DFT results

TiMoN (space group P4/nmm) by r2SCAN -> Im ε_inter at ħω = 0.5 eV 47, Im ε_inter at ħω = 0.75 eV 24, Im ε_inter at ħω = 1 eV 25, Im ε_inter at ħω = 1.25 eV 33, Im ε_inter at ħω = 1.5 eV 30, Im ε_inter at ħω = 2 eV 29
Zn3Al2 (space group Fddd) by r2SCAN -> Im ε_inter at ħω = 0.5 eV 79, Im ε_inter at ħω = 0.75 eV 23, Im ε_inter at ħω = 1 eV 12, Im ε_inter at ħω = 1.25 eV 11, Im ε_inter at ħω = 1.5 eV 30, Im ε_inter at ħω = 2 eV 52